Crystal  Space group  Method  Remark  Result
cubic ordered Hf0.5Zr0.5Ru(110) surface  Fm-3m, No. 225  DFT (r2SCAN)  on (110), O next to Zr, H to Ru and Zr  r2SCAN H2O* dissociation barrier 0.32 eV; TS energy for H2O bond scission calculated with the r2SCAN meta-GGA -0.604 eV
hexagonal Cu2Hf(11-20) surface  P6/mmm, No. 191  DFT (r2SCAN)  on (11−20), O next to Hf, H to Cu and Hf  r2SCAN H2O* dissociation barrier 0.33 eV; TS energy for H2O bond scission calculated with the r2SCAN meta-GGA -0.66 eV; r2SCAN dissociative adsorption energy of H2O (adjacent fragments) -3.13 eV